DFT-PBEsol run on Sr2Na4SeS3 in Cm finished: me* = 0.26 m0
MS2 run on Hf4ZrSe10 in C2/m (remark: doubtful) finished: me* = 0.47 m0
HSE06+D3(BJ) run on In7GaSe5S3 in Pm finished: me* = 0.15 m0
DFT-PBEsol run on Au2HgGeS4 in Pmn2_1 finished: me* = 0.46 m0